At the r2SCAN meta-GGA level, thiospinel Co2MnS4 shows an asymmetry parameter η of the S EFG tensor of 0.00, an absolute value of the nuclear quadrupole coupling constant of sulfur of 1.45 MHz and a highest pure quadrupole resonance frequency of sulfur of 0.723 MHz.
According to r2SCAN meta-GGA, sulvanite-type copper tantalum selenide has an asymmetry parameter η of the Se EFG tensor of 0.00.
At the r2SCAN meta-GGA level, Ti2MnNiPt2Al2 [P-4m2, No. 115] shows an asymmetry parameter η of the Ni EFG tensor of 0.00, an absolute value of the nuclear quadrupole coupling constant of nickel of 0.284 MHz, a highest pure quadrupole resonance frequency of nickel of 0.142 MHz, a Vzz(Al) of -0.41 ×10²¹ V/m², an asymmetry parameter η of the Al EFG tensor of 0.86 and an absolute value of the nuclear quadrupole coupling constant of aluminum of 1.45 MHz.
According to r2SCAN meta-GGA, Mg3IrPd2Sn3 [P-62m, No. 189] has an asymmetry parameter η of the Sn EFG tensor of 0.93.